Compound  Symmetry  Case  Theory  Remark  Result
clean (001) face of HfO2 in the monoclinic phase  -  surface O atom (bonded to 2 Hf, and to Si of the adsorbate; 0.2 Å below the adsorbate-free surface's top heavy atom; one of 2 alike) beside intact adsorbed SiCl4, adsorption density 0.95 nm⁻²  r²SCAN on r²SCAN+rVV10 geometries  the surface is metastable, as it has a lower form; at best metastable, as a reacted form is lower  Bader charge on O in the ground state -1.45 e; O Bader charge (core-hole state, incl. hole charge) -0.88 e; difference between the highest and lowest initial-state O 1s shifts of like atoms 0.15 eV
ZnS  F-43m  O on S's site at the intrinsic stacking fault on (111), charge 0  r2SCAN  -  oxygen Bader net charge at the nearest site to the fault plane -1.27 e; nearest-neighbour distance of O at the site closest to the fault plane 2.053 Å; oxygen Bader net charge away from the fault (bulk-like site) -1.27 e; nearest-neighbor distance of O far from the fault 2.052 Å; ΔV_rel at a site remote from the fault plane -18.9 Å3
monoclinic zirconia  P21/c, #14  Ta_Zr–Y_Zr complex, q = 0  r2SCAN  -  Bader charge on a single O atom at 3.0 Å from the defect centre, the lower of 2 distinct values there -1.37 e; Bader charge of one O atom 3.0 Å from the defect center (higher value of the 2 types at that distance) -1.28 e; Bader charge of one O atom 3.4 Å from the defect center -1.37 e; avg. Bader charge (2 O sites, 3.8 Å from defect center) -1.35 e; Bader charge of one O atom 4.0 Å from the defect center -1.33 e; Bader charge of one O atom 4.2 Å from the defect center -1.36 e
clean Ru(0001)  -  O atom (bonded to C and Hf, and to Ru of the surface; one of 3 alike) of intact adsorbed Hf(OiPr)4, adsorption density 0.63 nm⁻²  r²SCAN on r²SCAN+rVV10 geometries  -  Bader charge on O in the ground state -1.18 e; O Bader charge (core-hole state, incl. hole charge) -0.74 e; gain in QTAIM electron population of the adsorbate due to the core hole (exaggerates the charge transfer) 0.55; difference between the highest and lowest initial-state O 1s shifts of like atoms 0.20 eV